Task: estimate the band alignment (HSE06, as a correction to r2SCAN+rVV10) result for the SnRb2O2S (110) surface (space group Cmcm, #63) (remark: about 0.6 eV more on a face of like energy).
Answer: barrier for electrons from silicon by HSE06 at the most stable face 3.56 eV